[TM] Sn2Al3PtCa3 (space group P-62m) (remark: doubtful: the average over energy may be far from the value at the Fermi level itself, and can even change the other way): N(E) within ~0.2 eV of E_F = 0.373 states/eV per atom
[DFT-LDA] TiRh4Pt (space group F-43m): N(E) within ~0.2 eV of E_F = 1.564 states/eV per atom
[DFT (PBEsol)] FeMn4 (space group I4/m), at 6 GPa: N(E) within ~0.2 eV of E_F = 1.425 states/eV per atom, electron spin polarization in an energy window around E_F = 37.35 %, largest local magnetic moment (spin contribution) = 2.069 μB
[r2SCAN meta-GGA] B19 IrW (space group Pmma), +1.6% biaxial strain in the (001) plane, other dimensions held: N(E) within ~0.2 eV of E_F = 0.600 states/eV per atom, mean Fermi velocity ⟨v_F⟩ = 5.900 10⁵ m/s, ΔE vs. the undeformed cell = 19.93 meV atom⁻¹, average of the two in-plane principal stresses (tension taken as positive) = 13.03 GPa
[WC] CuPd2Zn (space group Fm-3m), on the lattice of MgPd2Cu: N(E) within ~0.2 eV of E_F = 0.186 states/eV per atom, mean Fermi velocity ⟨v_F⟩ = 9.069 10⁵ m/s
[HSE06 hybrid DFT] CaNiAlSi2 (space group I-4m2): N(E) within ~0.2 eV of E_F = 0.191 states/eV per atom, Voigt–Reuss–Hill shear modulus = 64.34 GPa, Young's modulus (Voigt–Reuss–Hill average) = 159.2 GPa, elastic stiffness c11 = 171.2 GPa, elastic stiffness c12 = 53.97 GPa, elastic stiffness c13 = 60.36 GPa
[r2SCAN meta-GGA] Y2NBi (space group P4/nmm), +2% biaxial strain in the (110) plane: N(E) within ~0.2 eV of E_F = 0.064 states/eV per atom, ΔE vs. the undeformed cell = 10.26 meV atom⁻¹, average of the two in-plane principal stresses (tension taken as positive) = 3.339 GPa
[r2SCAN meta-GGA] Al4HfSc (space group F-43m): N(E) within ~0.2 eV of E_F = 0.313 states/eV per atom
[r²SCAN+SOC] Zr3Sc (space group P4/mmm), on the lattice of YZr3: N(E) within ~0.2 eV of E_F = 1.398 states/eV per atom, mean Fermi velocity ⟨v_F⟩ = 2.345 10⁵ m/s
[r²SCAN+D3(BJ)] Zn2Cu2La (space group I4/mmm), +3% biaxial strain in the (110) plane: N(E) within ~0.2 eV of E_F = 0.574 states/eV per atom, ΔE vs. the undeformed cell = 3.848 meV atom⁻¹, average of the two in-plane principal stresses (tension taken as positive) = 1.382 GPa
[optB88-vdW] GaInB2P3Sb (space group Cm): N(E) within ~0.2 eV of E_F = 0.126 states/eV per atom
[HSE06 hybrid DFT] Co2Sn2Ge (space group P-3m1), on the lattice of Co2Al2Ge: N(E) within ~0.2 eV of E_F = 0.252 states/eV per atom